First-principles data

At the transition-state theory on r2SCAN+rVV10 level, the reaction Si-H + HCl → Si-Cl + H2 of one molecule with one Si-H bond in H12Si108 model of a-Si:H with 10% H (reacting bond 1.49 Å long, chosen for a low transition-state energy, attacked atom Si bonded to H (1.49 Å) and three Si (2.34, 2.36, 2.37 Å), leaving atom H bonded to 1 Si) (remark: not checked against measurements; a learned potential made the glass; other bonds change too; may be several orders of magnitude too high; the highest of 3 saddles; a higher saddle may lie on the way; no tunnelling or back reaction) shows a log10(k/s⁻¹) at 25 °C, with the molecule already next to the bond of -7.7.
At the r2SCAN+rVV10 + harmonic transition-state theory on rescaled rev-vdW-DF2 geometries and vibrations level, C migration toward the surface in a ferromagnetic Co(0001) slab (2.1 C nm⁻², initial state: lowest-energy site 2.15–4.3 Å deep, final state: lowest-energy site ≤ 2.15 Å deep) (remark: the same calculation in rev-vdW-DF2 missed its lab check; a lower route may have been missed) shows a log₁₀(k/s⁻¹) at 200 °C of -8.7, a log₁₀(k/s⁻¹) at 300 °C of -4.9 and a log₁₀(k/s⁻¹) at 400 °C of -2.2.
According to RPBE + harmonic transition-state theory on rescaled rev-vdW-DF2 geometries and vibrations, outward hopping of atomic H at the Ru(10-10) facet (the weakest-bound atom of a 10.1 H atoms/nm² adlayer (7 per cell), others kept on the surface, from its most stable site 2.15–4.3 Å deep to its most stable site within 2.15 Å below the surface, tunnelling neglected) (remark: not checked against measurements; the saddle leads to a state with another adatom moved) has a log₁₀(k/s⁻¹) at 200 °C of 4.8, a log₁₀(k/s⁻¹) at 300 °C of 6.2 and a log₁₀(k/s⁻¹) at 400 °C of 7.2.
According to BEEF-vdW + harmonic transition-state theory on rescaled rev-vdW-DF2 geometries and vibrations, N diffusion in θ-CuAl2 toward the Al-terminated (001) surface (7 N adatoms per cell (9.6 per nm²), the least tightly bound one going from its lowest-energy absorbed state 2.15–5 Å deep to the lowest-energy one up to 2.15 Å deep, the rest staying on the surface) (remark: not checked against measurements; the layer reconstructs the surface, and other reconstructions may be lower; a whole plane shifted sideways, so it may depend on the slab's size; metastable, as a structure with another adatom moved lies lower; a lower minimum on the inner side makes the barrier from there higher; the saddle leads to a state with another adatom moved) has a log₁₀(k/s⁻¹) at 200 °C of 2.0, a log₁₀(k/s⁻¹) at 300 °C of 4.0 and a log₁₀(k/s⁻¹) at 400 °C of 5.3.
At the BEEF-vdW + harmonic transition-state theory on rescaled rev-vdW-DF2 geometries and vibrations level, outward diffusion of O at the Mo/Si-terminated tetragonal MoSi2(110) surface (the most weakly bound atom of an adsorbed layer of 5.6 O atoms/nm² (3 per cell), with the others left on the surface, from its most stable site 2.15 to 4.3 Å deep to that up to 2.15 Å deep) (remark: not checked against measurements) shows a log₁₀(k/s⁻¹) at 200 °C of 4.9, a log₁₀(k/s⁻¹) at 300 °C of 6.4 and a log₁₀(k/s⁻¹) at 400 °C of 7.4.
At the transition-state theory on r2SCAN+rVV10 level, the reaction B-N + HBr → B-Br + H-N of one molecule with one B-N bond in amorphous sp²-bonded BN (at one 1.44 Å bond picked as typical, with the attacked B bonded to 3 N, and the leaving N to 3 B at angles of 110° and 119° to the bond) (remark: not checked against measurements; the glass is a bond-switching model; may be several orders of magnitude too high; the highest of 3 saddles; no tunnelling or back reaction) shows a log10(k/s⁻¹) at 25 °C, with the molecule already next to the bond of -26.1 and a log10 of the number of reactions per bond per second at 25 °C when equilibrated with the gas at 1 bar of -42.7.
According to transition-state theory on r2SCAN+rVV10, the reaction Si-O + CH3OH → Si-OCH3 + H-O of one molecule with one Si-O bond in carbon-doped oxide (SiCOH) with one CH3 per Si (amorphous Si22C22O33H66 model) (one bond chosen as representative, 1.63 Å long, coordination 3 O + 1 C at the attacked Si and 2 Si at the leaving O, angle at that O 148°) (remark: not checked against measurements; the glass is a bond-switching model; may be several orders of magnitude too high; no tunnelling or back reaction) has a log10(k/s⁻¹) at 25 °C, with the molecule already next to the bond of -17.8 and a log10 of the number of reactions per bond per second at 25 °C when equilibrated with the gas at 1 bar of -21.0.
According to RPBE + harmonic transition-state theory on rescaled rev-vdW-DF2 geometries and vibrations, outward diffusion of B at the Co/Si-terminated CoSi2(110) surface (1.2 B atoms/nm², from its most stable site up to 2.15 Å deep to that on the surface) (remark: not checked against measurements; a host atom moved far off its site) has a log₁₀(k/s⁻¹) at 200 °C of 9.5, a log₁₀(k/s⁻¹) at 300 °C of 10.1 and a log₁₀(k/s⁻¹) at 400 °C of 10.5.
According to BEEF-vdW + harmonic transition-state theory on rescaled rev-vdW-DF2 geometries and vibrations, outward diffusion of O at the Pt(111) surface (the most weakly bound atom of an adsorbed layer of 10.6 O atoms/nm² (5 per cell), with the others left on the surface, from its most stable site up to 2.15 Å deep to that on the surface) (remark: not checked against measurements; the layer reconstructs the surface, and other reconstructions may be lower) has a log₁₀(k/s⁻¹) at 200 °C of 4.0, a log₁₀(k/s⁻¹) at 300 °C of 5.6 and a log₁₀(k/s⁻¹) at 400 °C of 6.8.
At the BEEF-vdW + harmonic transition-state theory on rescaled rev-vdW-DF2 geometries and vibrations level, near-surface O diffusion into the Al-terminated RuAl(100) slab (initial state: most stable surface site, final state: most stable subsurface site down to 2.15 Å, moving atom: the most weakly adsorbed of 4 O per cell (5.6 nm⁻²), others remain adsorbed) (remark: not checked against measurements; rough, as the saddle is mainly a motion of other atoms; the saddle leads to a state with another adatom moved) shows a log₁₀(k/s⁻¹) at 200 °C of -21.9, a log₁₀(k/s⁻¹) at 300 °C of -15.9 and a log₁₀(k/s⁻¹) at 400 °C of -11.7.
At the transition-state theory on r2SCAN+rVV10 level, the reaction Si-C + HBr → Si-Br + H-C of one molecule with one Si-C bond in hydrogenated amorphous silicon carbide (SiC:H) with 42% H (modelled as Si40C44H60) (at one 1.88 Å bond picked as typical, with the attacked Si bonded to 4 C, and the leaving C to 2 H and 2 Si at angles of 107°, 108° and 111° to the bond) (remark: not checked against measurements; the glass is a bond-switching model; may be several orders of magnitude too high; a higher saddle may lie on the way; no tunnelling or back reaction) shows a log10(k/s⁻¹) at 25 °C, with the molecule already next to the bond of -28.4 and a log10 of the number of reactions per bond per second at 25 °C when equilibrated with the gas at 1 bar of -31.5.
According to r2SCAN+rVV10 + harmonic transition-state theory on rescaled rev-vdW-DF2 geometries and vibrations, outward hopping of atomic P at the Nb(110) facet (1.6 P per nm², outward diffusion, most stable site at 2.15–4.3 Å depth to most stable site on the surface) (remark: not checked against measurements) has a log₁₀(k/s⁻¹) at 200 °C of -3.3, a log₁₀(k/s⁻¹) at 300 °C of -0.4 and a log₁₀(k/s⁻¹) at 400 °C of 1.6.
According to BEEF-vdW + harmonic transition-state theory on rescaled rev-vdW-DF2 geometries and vibrations, inward diffusion of H on Ni-terminated δ-Ni2Si (100) (axes b < a < c, the most weakly bound atom of an adsorbed layer of 9.6 H atoms/nm² (5 per cell), with the others left on the surface, from its most stable site on the surface to that up to 2.15 Å deep, no tunneling) (remark: not checked against measurements; metastable, as a structure with two adatoms bonded lies lower) has a log₁₀(k/s⁻¹) at 200 °C of 0.5, a log₁₀(k/s⁻¹) at 300 °C of 2.7 and a log₁₀(k/s⁻¹) at 400 °C of 4.3.
According to RPBE + harmonic transition-state theory on rescaled rev-vdW-DF2 geometries and vibrations, inward diffusion of H at the Al-terminated γ-TiAl(110) surface (indices of the four-atom cell, the most weakly bound atom of an adsorbed layer of 10.2 H atoms/nm² (7 per cell), with the others left on the surface, from its most stable site on the surface to that up to 2.15 Å deep, no tunneling) (remark: not checked against measurements; rough, as the saddle is mainly a motion of other atoms) has a log₁₀(k/s⁻¹) at 200 °C of 0.8, a log₁₀(k/s⁻¹) at 300 °C of 2.9 and a log₁₀(k/s⁻¹) at 400 °C of 4.4.
According to BEEF-vdW + harmonic transition-state theory on rescaled rev-vdW-DF2 geometries and vibrations, C migration toward the Si-terminated (021) face of ZrSi2 from below (axes c < a < b, 1.6 C atoms/nm², from the most stable site within 2.58 Å below the surface to the most stable surface site) (remark: not checked against measurements; a host atom moved far off its site) has a log₁₀(k/s⁻¹) at 200 °C of 2.1, a log₁₀(k/s⁻¹) at 300 °C of 4.0 and a log₁₀(k/s⁻¹) at 400 °C of 5.3.
According to BEEF-vdW + harmonic transition-state theory on rescaled rev-vdW-DF2 geometries and vibrations, inward diffusion of S at the Si-terminated PtSi(011) surface (axes b < a < c, 1.3 S atoms/nm², from its most stable site on the surface to that up to 2.37 Å deep) (remark: not checked against measurements; the saddle leads to a state with a displaced host atom) has a log₁₀(k/s⁻¹) at 200 °C of -30.5, a log₁₀(k/s⁻¹) at 300 °C of -23.1 and a log₁₀(k/s⁻¹) at 400 °C of -17.9.
At the transition-state theory on r2SCAN-D4//PBE0-D3(BJ) with Lindemann falloff level, the gas-phase reaction Zn(C2H5)2 → ZnH(C2H5) + C2H4 (remark: the same calculation in ωB97M-V missed its lab check on main-group rates) shows a log10 of the pressure-dependent rate constant in s⁻¹ at 300 °C and 100 Pa of N2 of -3.1.
According to RPBE + harmonic transition-state theory on rescaled rev-vdW-DF2 geometries and vibrations, F penetration into Cu(100) (the most weakly bound atom of an adsorbed layer of 5.1 F atoms/nm² (3 per cell), with the others left on the surface, from its most stable site on the surface to that 2.15 to 4.3 Å deep) (remark: not checked against measurements; a lower route may have been missed; the saddle leads to a state with another adatom moved) has a log₁₀(k/s⁻¹) at 200 °C of -20.3, a log₁₀(k/s⁻¹) at 300 °C of -14.6 and a log₁₀(k/s⁻¹) at 400 °C of -10.6.
According to r2SCAN+rVV10 + harmonic transition-state theory on rescaled rev-vdW-DF2 geometries and vibrations, H penetration into Rh(100) (depth window 0–2.15 Å → 2.15–4.3 Å for the most weakly bound of 15.5 H nm⁻² (9/cell), between the most stable sites of each window, other adatoms on the surface, no tunneling) (remark: not checked against measurements) has a log₁₀(k/s⁻¹) at 200 °C of 8.0, a log₁₀(k/s⁻¹) at 300 °C of 8.8 and a log₁₀(k/s⁻¹) at 400 °C of 9.4.
According to transition-state theory on r2SCAN+rVV10, the reaction Al-O + H2 → Al-H + H-O of one molecule with one Al-O bond in amorphous Al2SiO5 (at one 1.87 Å bond picked as typical, with the attacked Al bonded to 5 O, and the leaving O to 4 Al at angles of 84°, 123° and 138° to the bond) (remark: not checked against measurements; a learned potential made the glass; may be several orders of magnitude too high; the search is unsure in glasses with a metal; no tunnelling or back reaction) has a log10(k/s⁻¹) at 25 °C, with the molecule already next to the bond of -31.5 and a log10 of the number of reactions per bond per second at 25 °C when equilibrated with the gas at 1 bar of -43.3.
At the RPBE + harmonic transition-state theory on rescaled rev-vdW-DF2 geometries and vibrations level, migration of atomic sulfur into the Mo(321) stepped surface (areal density 1.8 S nm⁻², inward hop from the lowest-energy on-surface site to the lowest-energy site between 2.15 and 4.3 Å deep) (remark: not checked against measurements; rough, as the saddle is mainly a motion of other atoms; the saddle leads to a state with a displaced host atom) shows a log₁₀(k/s⁻¹) at 200 °C of -57.3, a log₁₀(k/s⁻¹) at 300 °C of -45.1 and a log₁₀(k/s⁻¹) at 400 °C of -36.6.
According to transition-state theory on r2SCAN+rVV10, the reaction La-O + NH3 → La-NH2 + H-O of one molecule with one La-O bond in amorphous phase of La2Si2O7 (one typical site: 2.43 Å bond, attacked La with 8 O neighbors, leaving O with 1 Si and 2 La neighbors, angles to the bond 108° and 157°) (remark: not checked against measurements; a learned potential made the glass; other bonds change too; the search is unsure in glasses with a metal; a higher saddle may lie on the way; no tunnelling or back reaction) has a log10(k/s⁻¹) at 400 °C, with the molecule already next to the bond of 10.7 and a log10(k/s⁻¹) at 900 °C, with the molecule already next to the bond of 11.8.